Computed values

titanium dioxide (TiO2) in Fm-3m, #225 (fixed ZrO2 cell) was studied in r²SCAN, where its hole mass (harmonic mean over directions) equals 0.575 m_e. When unstrained TiO2 (anatase, I41/amd) is measured, the hole mass is 0.8 m_e. ordered AlP0.5As0.5 in P3m1, #156 ((11-20) biaxial strain, ε = -4.5%) was studied in r²SCAN, where its calculated smallest direct gap equals 1.867 eV. rock-salt indium antimonide ((001) biaxial strain, ε = +0.5%) was studied in GGA-PBEsol, where its density of states within about 0.2 eV of the Fermi level equals 0.624 states/eV per atom, its mean Fermi velocity equals 10.12 10⁵ m/s, its energy relative to the unstrained cell equals 0.548 meV/atom and its mean in-plane stress, positive in tension equals 0.621 GPa. Na2Mn3TaO8 in R-3m, #166 was studied in r²SCAN (remark: not the ground state), where its magnetic moment equals 0.9 μB per atom. A two-dimensional crystal of thallium iodide (TlI) (both in-plane lattice constants changed by +1%) was studied in SevenNet-0 (machine-learned potential), where its lowest optical phonon at the zone centre (negative if imaginary) equals 17.40 cm⁻¹. A sheet of Sn2VSe6 was studied in GGA-PBEsol, where its work function equals 5.7 eV. LaAl2Ge2 in P-3m1 (-1.5% biaxial strain in the (0001) plane) was studied in GGA-PBE, where its density of states within about 0.2 eV of the Fermi level equals 0.381 states/eV per atom, its energy relative to the unstrained cell equals 3.330 meV/atom and its mean in-plane stress, positive in tension equals -1.555 GPa. Within GGA-PBEsol, CuGaC in F-43m, #216 (remark: doubtful; without LO-TO splitting) is found to have a highest zone-center phonon of 295 cm⁻¹.